First-principles data

With r²SCAN+rVV10, we obtain for the band of the O-H stretch of hydrogen-bonded OH bonded to Si (the lower in wavenumber of 2 such; one mode per cell) at the reacting site after the step O-H* + SiH3(NiPr2) → O-SiH3* + HNiPr2 on amorphous SiO2 with 4.1 OH per nm² (1.5 nm² cell) (remark: not checked against measurements; one small patch, and a learned potential made the glass; the product may have lower forms) an integrated IR absorption intensity per cell, polarised along the surface normal of 0.1 km/mol.
With r²SCAN+rVV10, we obtain for the band of the Si-H stretch of SiH bonded to three Si (one mode per cell) at the reacting site after the step AsH3(g) → AsH2* + H* (at the two atoms of one dimer (bare Si and bare Si)) on clean Si(001)-2×1 (2.4 nm² cell) (remark: not checked against measurements; this method's intensities are noisy on Si and Ge, and weak ones by twofold or more; the product may have lower forms) an integrated IR absorption intensity per cell, polarised along the surface normal of 12 km/mol.